Computed values

reaction NbH3Cp2(g) + 2 SiH3N(CH3)2(g) → NbSi2(s) + 2 CpH(g) + 2 CH3NCH2(g) + 9/2 H2(g); r2SCAN+rVV10//rev-vdW-DF2 (remark: this method missed its lab check, putting depositions too far uphill); electronic reaction energy 2.72 eV; reaction free energy with each gas at 1 bar (200 °C) -1.09 eV; reaction free energy with each gas at 1 bar (300 °C) -1.80 eV; reaction free energy with each gas at 1 bar (400 °C) -2.51 eV